{"compound": "C2H9GeNO", "space_group": "Pnma", "method": "r²SCAN+rVV10", "electron mass (along b) [m_e]": 0.79, "electron mass (along a) [m_e]": 0.91, "electron mass (along c) [m_e]": 1.1}